## sphalerite (ZnS), Cl substitutional on S adjacent to interstitial H, charge 0, atom: S with 4 Zn at 2.31 to 2.33 Å, 2.9 Å from the defect
r2SCAN meta-GGA results
ground-state Bader charge of S: -0.94 e
S Bader charge variation ΔQ with respect to the perfect lattice: 0.00 e

## monoclinic HfO2(001) hydroxylated to 7.6 bridged OH groups/nm², S atom (bonded to H and C, and to Hf of the surface; accepting an H bond from O) of intact adsorbed EtSH, surface coverage 0.95 nm⁻²
r2SCAN on r2SCAN+rVV10 geometries results
Bader charge on S in the ground state: -0.06 e
q_Bader(S) with the core hole (hole charge included): -0.08 e
extra electrons in the adsorbate's Bader volumes with the core hole relative to the ground state (overestimate of charge transfer): 0.17